Computed values

* dissociation of SiHI$_3$* into SiHI$_2$* and I* on Si-terminated hexagonal MoSi$_2$(10$\bar{1}$1): harmonic transition-state theory on rev-vdW-DF2 (remark: this method missed its lab check on barriers; the saddle is mainly another motion than the bond's breaking; further bonds break past the saddle) log10 of the forward rate coefficient in s⁻¹ at 200 °C 12.2, log10 of the forward rate coefficient in s⁻¹ at 300 °C 12.3, log10 of the forward rate coefficient in s⁻¹ at 400 °C 12.4, log10 of the probability of reaction per surface impingement from the gas at 300 °C -0.1
* CH$_3$N* → CH$_3$* + N* on the Si-terminated tetragonal WSi$_2$(112) surface: harmonic transition-state theory on rev-vdW-DF2 (remark: this method missed its lab check on barriers) log10 of the forward rate coefficient in s⁻¹ at 200 °C -6.1, log10 of the forward rate coefficient in s⁻¹ at 300 °C -2.5, log10 of the forward rate coefficient in s⁻¹ at 400 °C 0.0, lg(k$_{rev}$/s⁻¹) at 300 °C, site-normalised, unit coverages -10.7
* reaction Al(CH$_3$)$_2$Cl(a) → Al(CH$_3$)$_2$(a) + Cl(a) on Al-terminated γ-TiAl(110): harmonic transition-state theory on rev-vdW-DF2 (remark: this method missed its lab check on barriers) log10 of the forward rate coefficient in s⁻¹ at 200 °C 10.2, log10 of the forward rate coefficient in s⁻¹ at 300 °C 10.9, log10 of the forward rate coefficient in s⁻¹ at 400 °C 11.2, log10 of the probability of reaction per surface impingement from the gas at 300 °C 0.0
* elementary step CHCHC* → CHC* + CH* on Ni-terminated δ-phase Ni$_2$Si(100) (b < a < c setting): harmonic transition-state theory on RPBE//rev-vdW-DF2 log10 of the forward rate coefficient in s⁻¹ at 200 °C -6.7, log10 of the forward rate coefficient in s⁻¹ at 300 °C -3.0, log10 of the forward rate coefficient in s⁻¹ at 400 °C -0.5, lg(k$_{rev}$/s⁻¹) at 300 °C, site-normalised, unit coverages 5.1
* CH$_3$C(CH$_3$)OH(ads) → CH$_3$C(CH$_2$)OH(ads) + H(ads) on the Ir(111) surface: harmonic transition-state theory on optB88-vdW//rev-vdW-DF2 (remark: the same calculation in rev-vdW-DF2 missed its lab check on barriers) log10 of the forward rate coefficient in s⁻¹ at 200 °C 7.6, log10 of the forward rate coefficient in s⁻¹ at 300 °C 8.5, log10 of the forward rate coefficient in s⁻¹ at 400 °C 9.1, lg(k$_{rev}$/s⁻¹) at 300 °C, site-normalised, unit coverages 5.7
* decomposition of surface-bound RuCl$_2$ to RuCl* and Cl* on Ru/Si-terminated CsCl-type RuSi (110): harmonic transition-state theory on r2SCAN+rVV10//rev-vdW-DF2 (remark: the same calculation in rev-vdW-DF2 missed its lab check on barriers) log10 of the forward rate coefficient in s⁻¹ at 200 °C 3.9, log10 of the forward rate coefficient in s⁻¹ at 300 °C 5.5, log10 of the forward rate coefficient in s⁻¹ at 400 °C 6.7, lg(k$_{rev}$/s⁻¹) at 300 °C, site-normalised, unit coverages 10.1
* the reaction CH3C(C)C(C)CH2* → CH2C(C)C(C)CH2* + H* on Ru(0001) precovered with 3.9 O per nm², 1.02 nm² cell: harmonic transition-state theory on r2SCAN+rVV10//rev-vdW-DF2 (remark: the same calculation in rev-vdW-DF2 missed its lab check on clean surfaces' barriers; the layer rearranges into a higher form than its reference, and a lower one may exist) log10 of the forward rate coefficient in s⁻¹ at 200 °C 4.0, log10 of the forward rate coefficient in s⁻¹ at 300 °C 5.5, log10 of the forward rate coefficient in s⁻¹ at 400 °C 6.5, lg(k$_{rev}$/s⁻¹) at 300 °C, site-normalised, unit coverages 6.4
* surface reaction HBr* + O* → OH* + Br* on the Mo(321) surface: harmonic transition-state theory on r2SCAN+rVV10//rev-vdW-DF2 (remark: the same calculation in rev-vdW-DF2 missed its lab check on barriers) log10 of the forward rate coefficient in s⁻¹ per surface site at 200 °C, for unit coverages of the reactants 11.4, log10 of the forward rate coefficient in s⁻¹ per surface site at 300 °C, for unit coverages of the reactants 11.6, log10 of the forward rate coefficient in s⁻¹ per surface site at 400 °C, for unit coverages of the reactants 11.7, lg(k$_{rev}$/s⁻¹) at 300 °C, site-normalised, unit coverages -6.0